DFT results

[r²SCAN] La2AsSb in R-3m, Se substituting for As, 1 in 7 (remark: doubtful: the average over energy may be far from the value at the Fermi level itself, and can even change the other way): DOS near EF (about ±0.4 eV) = 0.159 states/eV per atom
[r²SCAN] Cd₂Hg₂S₅Zn in I4̄m2, (100) surface plane, 8.1 Å thin film: surface energy σ = 0.37 J/m2
[GGA-PBEsol] MoNbTiZn in P4mm: V/N = 15.6 A^3/atom
[HISS] Co₂NiSi₂Ti in Pmn2₁, (100) surface plane, 7.2 Å thin film (remark: doubtful: it includes the strain energy of another functional's geometry): surface energy σ = 2.47 J/m2
[r²SCAN] P₃Y₂Zr in I4/mmm, (100) surface plane, 7.7 Å thin film: DOS near EF (about ±0.2 eV) = 0.307 states/eV per atom
[r²SCAN] FeGa₂MnPt₂Ti₂ in P4̄m2, Cu substitutional on Mn (Cu(Mn)), on 1 of 4 sublattice sites (remark: doubtful: the cells may be in different spin or electronic states, so their differences needn't come from the stated change): DOS near EF (about ±0.4 eV) = 0.550 states/eV per atom, spin polarization P close to the Fermi level = -15.59 %, net spin magnetic moment per cell = 13.13 Bohr magnetons
[r²SCAN] Br₃CsIn in P1̄, (010) surface plane, 22.5 Å thin film: surface energy σ = 0.12 J/m2
[r²SCAN] Hf3TiBi2P2 in P3m1, (11-20) surface, 3.8 Å film: surface energy σ = 1.01 J/m2
[r²SCAN] Au4Ag7 in P-6m2: unit-cell parameter a = 9.124 Å, c-axis length = 2.814 Å
[HSE] AuBr₆K in P1̄: computed widest gap in the density of states around EF = 2.216 eV, computed highest occupied to lowest unoccupied eigenvalue gap = 2.216 eV
[MS-B86bl] Ni₈Si in I4/mmm: DOS near EF (about ±0.4 eV) = 0.937 states/eV per atom, spin polarization P close to the Fermi level = -49.44 %, largest on-site spin moment = 0.506 Bohr magnetons
[r²SCAN] Fe₄NiPt₅ in P4/mmm, (110) surface plane, 7.6 Å thin film: surface energy σ = 2.30 J/m2
[rev-vdW-DF2] C₂Ge₂Si₃Sn in Fmm2, neutral Si vacancy (V(Si)) (site 1 of 2), 32-atom supercell, referenced to the pure elements (remark: doubtful: it includes the strain energy of another functional's geometry): formation energy E_f = 0.12 eV
[HSE] Cl₆InRbSn in P312: computed Eg (direct) = 4.107 eV
[GGA-PBEsol] Au₇Sb₃ in P1̄, neutral Au vacancy (V(Au)) (site 1 of 4), simulation box of 30 atoms: DOS near EF (about ±0.4 eV) = 0.388 states/eV per atom
[HISS] GaLa₄Zn₃ in R3̄m, (112̄0) surface plane, 5.2 Å thin film (remark: doubtful: it includes the strain energy of another functional's geometry): surface energy σ = 0.89 J/m2
[r²SCAN] Au₂InZr₃ in P4/mmm, (101) surface plane, 12.0 Å thin film: nearest-neighbor distance averaged over all atoms = 2.930 Å, distance between the top and bottom atomic planes of the slab = 11.08 Å, minimum interatomic distance = 2.850 Å
[GGA-PBEsol] Al₂CaPt₇Sr₂ in R3̄m, Cd substitutional on Al (Cd(Al)), 12.5% Cd substitution: DOS near EF (about ±0.4 eV) = 0.423 states/eV per atom
[GGA-PBEsol] TiIrSi in Pnma, Hf substituting for Ti, 25% Hf: DOS near EF (about ±0.4 eV) = 0.607 states/eV per atom
[GGA-PBEsol] Ga₂Mg₆Mn in P6̄2m, (101̄0) surface plane, 20.8 Å thin film (remark: not the ground state): net magnetization = 0.34 μB/atom
[r²SCAN] Ga₄Ir₂Rh in I4/mmm, Ru substitutional on Rh (Ru(Rh)), on 1 of 4 sublattice sites: DOS near EF (about ±0.4 eV) = 0.386 states/eV per atom
[DFT-LDA] Bi₅Ca₂In in I4/mmm, neutral In self-interstitial (Inᵢ), simulation box of 32 atoms: DOS near EF (about ±0.4 eV) = 0.479 states/eV per atom
[DFT-LDA] PRbS₃ in Immm, Sb substitutional on P (Sb(P)), on 1 of 8 sublattice sites: computed widest gap in the density of states around EF = 1.478 eV, computed highest occupied to lowest unoccupied eigenvalue gap = 1.478 eV
[HISS] Ca₃Mg₂Zn₂, film with its surfaces parallel to the (100) planes, around 11 Å in thickness, indices relative to the ordered structure's axes: computed band-gap energy = 0.00 eV